Formula  Symmetry  Case  Functional  Result
Ir2ZnB2  I4/mmm  (001) plane strained biaxially by -2.4%  DFT (PBE)  energy relative to the unstrained cell 13.18 meV/atom; mean in-plane stress, positive in tension -7.289 GPa
Zr$_2$HfO$_6$  P$\bar{3}$m1  -  HSE06 hybrid DFT  calculated band gap 5.02 eV
Cu$_2$AuAl  Fm$\bar{3}$m  at 2.5 GPa  DFT (PBE)  density of states within about 0.2 eV of the Fermi level 0.264 states/eV per atom; mean Fermi velocity 12.35 10⁵ m/s
ZrMo3Te8  Pm  +2.4% uniaxial strain along [001]  vdW-DF-C09  density of states within about 0.4 eV of the Fermi level 0.542 states/eV per atom